DFT results

formula  symmetry  theory  ⟨V_Bader⟩(Hf) [Å^3]  ⟨V_Bader⟩(Pt) [Å^3]  ⟨V_Bader⟩(P) [Å^3]
hafnium platinum phosphide (HfPt5P)  P4/mmm  r2SCAN  11.3  17.6  11.3